Calculated properties

1. KGd2CuMo4O16 (C2/c): r2SCAN elastic tensor component C11 106 GPa, elastic tensor component C12 38.3 GPa, elastic tensor component C13 35.9 GPa, elastic tensor component C22 114 GPa, elastic tensor component C23 41.5 GPa, elastic tensor component C33 106 GPa